{"formula": "VCoGe (vanadium cobalt germanide)", "sg": "P63/mmc", "case": "under biaxial strain of -1.6% in the (0001) plane", "xc": "DFT (PBEsol)", "remark": "doubtful: the average over energy may be far from the value at the Fermi level itself, and can even change the other way", "near-Fermi-level density of states (DOS, window half-width ≈ 0.2 eV) [states/eV per atom]": 1.039}